Calculated properties

Q: What does r2SCAN give for trigonal LiGeSbTe3(11-20) (space group P3m1)?
A: The surface energy is 0.3 J/m2.

Q: What does r²SCAN+rVV10 give for orthorhombic CaSbS2Br(203) (space group Pnma) (remark: perhaps lowered by a distortion)?
A: The surface energy is 0.4 J/m2.